According to B2GP-PLYP-D3(BJ)//ωB97X-D3(BJ), the gas-phase dissociative ionization e⁻ + Ga(allyl)Me2 → Ga(allyl)Me⁺ + CH3 + 2 e⁻ (remark: not checked against measurements) has a reaction threshold energy from thermochemistry at 0 K of 9.02 eV.
At the HSE06 on r2SCAN geometries level, an O atom (bonded to 2 In and 1 Ga; 2.53 Å from the defect) at interstitial H (charge -1; as H on metal; nearest metals Zn at 1.6 Å, In at 1.8 Å, Zn at 3.0 Å, Ga at 3.2 Å and In at 3.3 Å) in a-InGaZnO4 cooled at a rate of 270 × 10¹² K/s (remark: such values missed their lab check; a learned potential made the glass; usually not the lowest form at this charge; includes a lasting rearrangement of the glass) shows a nuclear quadrupole coupling constant C_Q of ¹⁷O of 6.24 MHz.
According to r2SCAN meta-GGA, a Zn atom (bonded to 4 O; 3.56 Å from the defect) at interstitial H (charge +1; as a hydroxyl; nearest metals Ga at 2.4 Å, Zn at 2.5 Å, Zn at 2.6 Å, Zn at 3.1 Å and Ga at 3.2 Å) in amorphous multicomponent oxide with In, Ga and Zn cations in a mole ratio of 5:1:3 (remark: such values missed their lab check; a learned potential made the glass; includes a lasting rearrangement of the glass) has a ⁶⁷Zn quadrupole coupling C_Q (eQV_zz/h) of 42.5 MHz and an EFG tensor asymmetry of 0.65.
At the DFT-LDA level, perovskite-phase CaTiO3 with Zr occupying 1 of the Ti sites in 8 formula units (stress-free, space group P1, pseudocubic axes a ≤ b ≤ c) (remark: not checked against measurements; the cell is polar, so this may be a frozen ferroelectric's response; includes local shifts around the defects) shows an ionic contribution to the polarization based on formal charges of 4.8 μC cm⁻².
According to CCSD(T) with measured sublimation enthalpies, the formation of solid rhodium from Rh(CH2CHCH2)3(g) and 27/8 (CH3)3CNH2(g) with release of 21/4 CH3CH2CH3(g) and 27/8 CH2CNH(g) has a 298 K reaction enthalpy of 2.54 eV.
According to ωB97M-V on a saddle from the learned potential OrbMol-v2, the gas-phase oxidative addition CoCp(CO) + CH4 → CoH(CH3)Cp(CO) (remark: not checked against measurements; DFT didn't confirm this saddle) has a transition-state electronic energy relative to the separated reactants (triplet path) of 170.9 kJ/mol.
According to r2SCAN meta-GGA, chlorine at the coincidence-lattice interface of rhodium (111) with the tantalum-terminated (0001) face of WC-type TaN (substituting on the most compressed Rh site, one solute atom per 1.00 nm², matched at 16:13 surface cells, rotated by 13.9°, TaN strained by 1.5% and 1.5%) (remark: not checked against measurements; an idealized interface, with no sites tried inside the TaN) has an impurity segregation energy with respect to the substitutional position in bulk Rh (negative = attractive) of -0.58 eV.
At the r2SCAN+rVV10 level, Gd in place of Hf paired with a vacancy of O at the 180° domain wall on (010) in polar orthorhombic (Pca21) Hf0.5Zr0.5O2 (with the tetragonal pattern reversed and the polar layers in register, which is locally Pbca, cations ordered in planes that alternate along c, charge +1, defect at (0, 0, 0) and (0.25, -0.25, -0.25) of the non-polar parent's cell, 3-fold O site, one defect per 53 Å² of wall) (remark: not checked against measurements; the defect partly reverses its neighbours; the defect changes its form as the wall passes; a layer can be half reversed, so the wall's places are only nominal; the defect's form is only metastable; uncorrected for its images' field, which can attract the wall) shows a defect–domain-wall binding energy (positive = attractive) of -0.057 eV.
At the r2SCAN+rVV10 level, SiF4 on an otherwise clean Mo(110) surface (coverage 0.89 per nm², intact) (remark: this method missed its lab check; at best metastable, as a reacted form is lower in r2SCAN+rVV10) shows an adsorption energy (negative if bound) of -0.59 eV.
At the HSE06 + Boltzmann transport with a constant relaxation time level, LaPdPb in P-62m (r2SCAN structure) (remark: the same calculation in r2SCAN missed its lab check on Hall coefficients for a constant mean free path; so anisotropic that a polycrystal's value can lie far from the mean) shows a low-field Hall coefficient R_0 for H ∥ a at T = 295 K of 6.36 ×10⁻¹⁰ m³/C, an initial slope dρ_H/dB of the ordinary Hall resistivity at 295 K for B ∥ c (negative if electron-like) of -12.8 ×10⁻¹⁰ m³/C and a 295 K ordinary Hall coeff. (low field, avg. over directions, − for electrons, + for holes) of -0.040 ×10⁻¹⁰ m³/C.
According to HSE06 hybrid DFT, Ru substituting for W in free-standing monolayer 2H-WS2 (remark: a hybrid suits the metal reservoir poorly; not checked against measurements) has an E^f[D^0] with hcp Ru and bcc W as reservoirs of 2.75 eV.
At the r2SCAN meta-GGA level, Ge on Si's site next to interstitial H in β-Si3N4 in P63/m (charge +1) (remark: such values missed their lab check) shows an initial-state ΔBE(N 1s) vs. defect-free crystal (single atom at r = 1.1 Å from defect center) of 2.30 eV, an initial-state ΔBE(N 1s) vs. defect-free crystal (single atom at r = 1.9 Å from defect center) of 0.81 eV, an initial-state ΔBE(N 1s) vs. defect-free crystal (single atom at r = 2.3 Å from defect center) of 0.71 eV, an initial-state ΔBE(N 1s) vs. defect-free crystal (single atom at r = 2.4 Å from defect center) of 1.09 eV, an initial-state ΔBE(N 1s) vs. defect-free crystal (single atom at r = 2.7 Å from defect center) of 0.80 eV and an initial-state chemical shift of the N 1s binding energy with respect to the defect-free host, averaged over 2 atoms located 2.9 Å from the center of the defect of 0.69 eV.
At the binary-encounter-Bethe (BEB) theory on Hartree-Fock orbitals with an ωB97M-V threshold level, gaseous Si(nPr)Cl3 (name: trichloro(propyl)silane) (remark: not checked against measurements) shows a total electron ionization cross section at 12 eV of 0.111 Å², a total electron ionization cross section at 15 eV of 1.54 Å², a total electron ionization cross section at 20 eV of 6.02 Å², a total electron ionization cross section at 30 eV of 12.5 Å², a total electron ionization cross section at 50 eV of 18.0 Å² and a total electron ionization cross section at 70 eV of 19.1 Å².
According to DFT-LDA, Li-Al co-doped wurtzite ZnO with 25% Li and 25% Al on the cation sites (stress-free, one quasi-random Zn24Li12Al12O48 cell) (remark: not checked against measurements) has a static dielectric constant perpendicular to c at fixed strain of 8.51 and a static relative permittivity ε_r along c at constant strain of 8.99.
At the ωB97M-V//ωB97X-D3(BJ) level, the gas-phase dissociation InBr3(NCMe)⁺ → InBr2(NCMe) + Br⁺ (NCMe: acetonitrile) (remark: not checked against measurements) shows a fragmentation energy at 0 K of 5.94 eV.
According to r2SCAN meta-GGA, a Zn atom (bonded to 4 O; 3.12 Å from the defect) at interstitial H (charge +1; as a hydroxyl; nearest metals Zn at 2.3 Å, Zn at 2.4 Å, Zn at 2.4 Å, Zn at 2.6 Å and Zn at 2.6 Å) in amorphous InZnO_x (In/Zn = 1/3) (remark: such values missed their lab check; a learned potential made the glass) has a ⁶⁷Zn quadrupole coupling C_Q (eQV_zz/h) of -19.5 MHz and an EFG tensor asymmetry of 0.71.
At the ωB97M-V//ωB97X-D3(BJ) level, the gas-phase dissociative electron attachment e⁻ + SnH2(iPr) → SnH2⁻ + iPr (remark: not checked against measurements) shows a reaction threshold energy from thermochemistry at 0 K of 0.25 eV.
According to PBE0-D3(BJ)//ωB97X-D3(BJ), the gas-phase ligand-exchange reaction Rh(CH2CHCH2)3 + Al(C2H5)3 → Rh(CH2CHCH2)2(C2H5) + Al(CH2CHCH2)(C2H5)2 (remark: not checked against measurements) has an enthalpy of reaction at 298 K of 37.8 kJ/mol.
According to r2SCAN meta-GGA, an O atom (bonded to 1 In, 1 Ga and 1 Zn at 1.85 to 2.15 Å) in amorphous multicomponent oxide with In, Ga and Zn cations in a mole ratio of 4:1:1 (defect-free, quenched sample 2) (remark: such values missed their lab check; a learned potential made the glass) has a nuclear quadrupole coupling constant C_Q of ¹⁷O of 4.69 MHz and an EFG tensor asymmetry of 0.84.
According to HSE06 hybrid DFT, near-interfacial V_O in an amorphous Al2O3/SiO2 bilayer, both layers amorphous (5.4 Å into the amorphous Al2O3 from interface 2, at a site bonded to 2 Al) (remark: one site in one model; a nearby site is lower; a lower state of another sort isn't counted; includes a wider rearrangement of the stack; not converged with the cell's size; a lower structure may be missing; this method missed its lab check) has an effective U for charge state +1 of -1.47 eV.
According to r2SCAN+rVV10, a C atom (bonded to H, O and 2 C; one of 3 alike) of gaseous triisopropoxooxovanadium (VO(OiPr)3) (isolated molecule) has a length of the C–H bond of 1.10 Å, a length of the C–O bond of 1.43 Å and a length of the C–C bond of 1.52 Å.
At the r2SCAN+rVV10 level, La,Ge-codoped polar orthorhombic (Pca2_1) ZrO2 with La on 6.25% and Ge on 3.12% of the cation sites and compensating vacancies on 1.56% of the O sites (stress-free, one quasi-random Zr29La2GeO63 cell, single domain, axis 1 the long one and 3 along the polarization as counted from fluorite) shows a frozen-ion piezoelectric stress coefficient e33 of 0.56 C/m2, an e33 (internal-strain contribution) of -1.68 C/m2 and a clamped-ion component C33 of the elastic tensor of 420 GPa.
According to DFT (PBEsol), a hafnium dopant on a silicon site (HfSi) in 4H-SiC in #186 (4H polytype, quasi-cubic (k) Si site, neutral) (remark: from a small supercell, whose images affect the defect strongly) has a Hf self-force constant along the softest principal axis of 23.8 eV/Å², a Hf self-force constant in the principal direction of intermediate stiffness of 28.7 eV/Å² and an on-site spring constant k_max of hafnium in the direction of greatest stiffness of 28.7 eV/Å².
At the PBE0-D3(BJ)//ωB97X-D3(BJ) level, the gas-phase oxidative addition Rh(EtCp)(CO) + H2 → RhH2(EtCp)(CO) (remark: the same calculation in ωB97M-V missed its lab check on transition metals' reaction enthalpies) shows an enthalpy of reaction at 298 K of -155.8 kJ/mol.
According to ωB97M-V/SMD//B3LYP-D4, H2SO4-promoted Si–N hydrolysis of the silicon nitride model cluster SiF3-N(SiH3)2 in water (3 further explicit waters, etchant at 1 mol/L, its parts already together, associative path) (remark: this method missed its lab check; ωB97M-V's Si-N barriers are far below those from measured etch rates) has an effective activation Gibbs energy at 25 °C (maximum rise above the lowest preceding minimum, reactants included) of 47.5 kJ/mol and a log10(k_Eyring/s⁻¹) per bond at 25 °C with 1 mol/L pre-associated etchant of 4.5.
At the DFT (PBEsol) level, Ge-alloyed polar Pca2₁ Hf0.5Zr0.5O2 with Ge on 6.25% of cation sites ((001) film at +1% biaxial strain, one quasi-random Hf15Zr15Ge2O64 cell, uniform polarization reversal with the polar and spacer layers swapping roles) (remark: not checked against measurements) shows a transition-state energy for polarization switching, relative to the initial polar state of 7.5 meV per formula unit, an E_reversed − E_initial (dopants fixed in place) of -0.4 meV per formula unit and a c-axis spontaneous polarization, half the polarization change on switching of 41.3 μC cm⁻².
According to LAK on r2SCAN geometries, an In atom (bonded to 6 O; 3.93 Å from the defect) at interstitial H (charge -1; as H on metal; nearest metals In at 1.8 Å, Ga at 2.2 Å, Ga at 2.7 Å, Zn at 3.1 Å and In at 3.1 Å) in amorphous In-Ga-Zn oxide (In:Ga:Zn = 1:2:1) (remark: such values missed their lab check, which had only other elements; a learned potential made the glass; usually not the lowest form at this charge) has a ¹¹⁵In nuclear quadrupole coupling constant (C_Q) of 223 MHz.
According to HISS, V_O near the a-Al2O3/bixbyite-In2O3(001) interface (0.0 Å into the bixbyite In2O3 from interface 1, total charge +1, reaction: H in the O vacancy → the vacancy + H on a nearby anion) (remark: one path at one site in one model; the products have a lower arrangement; not checked against measurements) has a reverse reaction barrier of 1.33 eV and a ΔE = E_final − E_initial of 0.85 eV.
At the transition-state theory on PBEsol with r2SCAN+rVV10's prefactor level, a single Mn adatom at a B step (with a triangular microfacet) of Cu(111) (remark: the same calculation in r2SCAN+rVV10 missed its lab check on barriers) shows a hopping rate per path along the step edge, at its foot, at 25 °C of 2.1e+08 s⁻¹, a hopping rate per path along the step edge, at its foot, at 100 °C of 1.3e+09 s⁻¹, a hopping rate per path along the step edge, at its foot, at 250 °C of 1.1e+10 s⁻¹ and a hopping rate per path along the step edge, at its foot, at 400 °C of 3.5e+10 s⁻¹.
According to transition-state theory on optB88-vdW//r2SCAN+rVV10, TiCl4 adsorbed on a full inhibitor layer of bis(dimethylamino)dimethylsilane (bound by SiMe2(NMe2)2 + H* → SiC4H12N* + C2H7N; 2.1 per nm²), less one molecule per cell, on amorphous SiO2 surface with an OH density of 4.1 nm⁻² (1.45 nm² cell, gas at 10 Pa) (remark: not checked against measurements; one patch of a glass that a learned potential made; the reference layer relaxed to a lower form; the slab has a lower form; with estimated vibrations) has a common logarithm of the fraction of sites occupied by the intact molecule at equilibrium at 250 °C, disregarding reactions of -7.8.
According to r2SCAN+rVV10, W single atom on pristine 1H-phase MoS2 monolayer, free-standing (remark: not checked against measurements; a trap on the path costs more to leave; assumes that the spin changes freely) has a through-sheet diffusion barrier from where the atom lands of 1.58 eV.
At the ωB97M-V//ωB97X-D3(BJ) level, the gas-phase dissociation IrCp(CO)(NCMe)⁻ (in loosely held pieces) → Ir(CO)(NCMe) + Cp⁻ (NCMe: acetonitrile) (remark: not checked against measurements) shows a fragmentation energy at 0 K of 1.78 eV.